## InRh4S8 (space group F-43m)
DFT (r2SCAN) results
DOS(EF): 0.70 per eV per atom

## KCaTmBr6 (space group P-31c)
r2SCAN+rVV10 results
average K Bader charge: 0.86 e
average Ca Bader charge: 1.56 e
average Tm Bader charge: 2.05 e
average Br Bader charge: -0.75 e

## Cr2Ir3Mg (space group P4/mmm)
DFT (r2SCAN) results
occupation n_3d per Cr atom: 4.9
Cr 3d-band center vs. EF (occupied states): -2.19 eV
occupation n_5d per Ir atom: 8.1
Ir 5d-band center vs. EF (occupied states): -3.01 eV

## CaCo2La3O8 (space group Cm)
r2SCAN+U results
bulk elastic modulus: 140 GPa

## CeCdBr6 (space group C2/m)
hybrid DFT (HSE06) results
calculated minimum direct energy gap: 2.31 eV
calculated band gap in the presence of spin-orbit coupling: 2.10 eV
calculated direct gap Eg,dir with spin-orbit coupling included: 2.12 eV

## AlF4Rb (space group Pmmn)
DFT (r2SCAN) results
electron effective mass along a: 0.50 m_0
electron effective mass along [010]: 0.50 m_0
c-axis electron effective mass: 0.51 m_0

## Mg6PdSn (space group P4/mmm)
DFT (r2SCAN) results
average Mg Bader charge: 1.31 e
average Pd Bader charge: -4.85 e
average Sn Bader charge: -3.01 e

## Al3MnRu2Ti3 (space group P-62m)
DFT (r2SCAN) results
ε′(633 nm): 17
imaginary part of the dielectric function at 633 nm: 30

## Rh5PdZn6 (space group Cmmm)
DFT (r2SCAN) results
energy width ΔE of the hyperbolic window: 0.00 eV
average imaginary part of the interband relative permittivity (800–2500 nm): 17

## Au4Ca3Ge4 (space group Immm)
DFT (r2SCAN) results
ε′(633 nm): -0.27
imaginary part of the dielectric function at 633 nm: 9.0

## SrTeO3·H2O (space group P21/c)
r2SCAN+rVV10 results
C11: 53.3 GPa
C12: 22.1 GPa
C13: 34.9 GPa
C22: 94.6 GPa
C23: 24.6 GPa
C33: 86.1 GPa

## Fe4RhZr5 (space group P4/mmm)
DFT (r2SCAN) results
unscreened intraband plasma energy: 4.25 eV
minimum principal-axis bare plasma energy ħω_p,min: 2.64 eV
lowest plasmon energy ħω_pl: 15.72 eV
percentage of solar radiation absorbed by an opaque slab: 43 %
fraction of daylight transmitted by a 10-nm-thick film: 25 %
energy width ΔE of the hyperbolic window: 0.00 eV